Computed values

compound	case	functional	remark	result
superlattice of alternating (110) layers of perovskite SrTiO$_3$ and SrSnO$_3$	(m, n) = (1, 1) cation planes, stress σ = 0, SG P21, a$_{pc}$ ≤ b$_{pc}$	PBEsol on r2SCAN+rVV10 geometries	not checked against measurements	mean Z*$_{aa}$(Sr) 2.54 e; mean Born charge of strontium in the b direction 2.57 e; mean Born effective charge Z*$_{cc}$ of Sr 2.53 e; mean Z*$_{aa}$(Sn) 4.97 e; mean Born charge of tin in the b direction 4.96 e; mean Born effective charge Z*$_{cc}$ of Sn 4.30 e
perovskite SrZrO$_3$ with 4 Zr replaced by Hf in a supercell of 8 formula units	single SQS, zero stress, space group P$\bar{1}$, pseudocubic axes a ≤ b ≤ c	PBEsol on r2SCAN+rVV10 geometries	not checked against measurements	mean Z*$_{aa}$(Sr) 2.46 e; mean Born charge of strontium in the b direction 2.52 e; mean Born effective charge Z*$_{cc}$ of Sr 2.52 e; mean Z*$_{aa}$(Zr) 5.88 e; mean Born charge of zirconium in the b direction 5.87 e; mean Born effective charge Z*$_{cc}$ of Zr 5.87 e
perovskite SrZrO$_3$:Zn,Ta (1 Zn_Zr + 2 Ta_Zr per 8 f.u.)	most stable configuration found, fully relaxed, P$\bar{1}$ symmetry, pseudocubic a ≤ b ≤ c	PBEsol on r2SCAN+rVV10 geometries	not checked against measurements	mean Z*$_{aa}$(Sr) 2.54 e; mean Born charge of strontium in the b direction 2.50 e; mean Born effective charge Z*$_{cc}$ of Sr 2.55 e; mean Z*$_{aa}$(Zn) 2.74 e; mean Born charge of zinc in the b direction 2.85 e; mean Born effective charge Z*$_{cc}$ of Zn 2.83 e